[r2SCAN on HSE06 geometries] alpha-Al2O3 (R-3c, #167), pair made of a carbon-for-oxygen substitution and a chlorine-for-oxygen substitution, charge 0, spin 1/2, about C1 symmetry, nucleus: Al with 5 O at 1.89 to 2.06 Å and 1 C at 1.91 Å, 1.91 Å from the atom with the most spin (remark: the isotropic part lacks core polarization): ²⁷Al isotropic hyperfine coupling constant = -21.8 MHz, axial part b of the aluminum-27 hyperfine interaction (A∥ = A_iso + 2b) = 2.61 MHz
[PBEsol on HSE06 geometries] wurtzite AlN (P63mc), Ga on Al's site next to Zr on Al's site, charge 0, spin 1/2, about Cs symmetry, nucleus: Al with 4 N at 1.87 to 1.93 Å, 2.93 Å from the atom with the most spin, mean of 2 alike (remark: the isotropic part lacks core polarization): ²⁷Al isotropic hyperfine coupling constant = 7.38 MHz, axial part b of the aluminum-27 hyperfine interaction (A∥ = A_iso + 2b) = -0.75 MHz